DFT results

Formula, Functional, Result
NaBr(100)/InGaO3(11-20), r²SCAN+rVV10 with HSE06 band edges, valence offset (film less substrate) -0.159 eV; conduction offset (film less substrate) 1.88 eV
film of TiNiSn(100) on monoclinic Ga2O3(100), r²SCAN+rVV10, work of separation 0.885 J/m²; shortest distance across 2.30 Å; interface dipole 0.0673 eV